Simulation summary

When orthorhombic SbSCl (antimony sulfochloride) (Pna21) is calculated with r2SCAN+D4 with independent particles and r2SCAN+D4's gap, the independent-particle electronic dielectric constant is 7.45 and the spread in the absorption edge across light polarizations is 0.12 eV.